Q: What does DFT-r2SCAN give for a neutral missing scandium atom (VSc) (site 2 of 2) in AlO6Sc2Y (R3, no. 146) (40 atoms per supercell)?
A: The total spin moment m_s of the cell is 3 Bohr magnetons and the maximum atom-resolved spin moment is 0.453 Bohr magnetons.

Task: estimate the r2SCAN+D3(BJ)-ATM result for the Ca2In3Pd2(001) surface (C2/m, no. 12) (13.6 Å thick film).
Answer: average DOS within approximately ±0.2 eV of the Fermi level 0.624 states/eV per atom

Task: estimate the r2SCAN+SOC result for a neutral Ti-on-W antisite (site 1 of 3) in TiTa6W5 (Immm) (24-atom cell).
Answer: average DOS within approximately ±0.4 eV of the Fermi level 0.930 states/eV per atom

Task: estimate the mBEEF result for the CHf2(11-20) surface (R-3m, no. 166) (4.9 Å thick film).
Answer: work function φ 3.3 eV